Calculated properties

Formula & Case & Method & Remark & d(Br–Al_surf) [Å] & H···A contact length of the accepted hydrogen bond (D = O) [Å] & Height above the topmost non-hydrogen atom of the adsorbate-free surface [Å] \\
\hline
clean α-Al$_{2}$O$_{3}$(1$\bar{1}$02) & Br atom (bonded to Al of the surface; accepting an H bond from O) of reacted HBr (split into Br (on Al) and H (on O)), θ = 0.82 nm⁻² & r2SCAN+rVV10 & other products may be lower & 2.41 & 2.16 & 2.1 \\